compound, symmetry, method, formation energy [eV/atom]
MoTe3, Imm2, r2SCAN+D4, 0.12
tetragonal ordered Ti2Ta0.5Nb2.5, P4/mmm, PBE, 0.05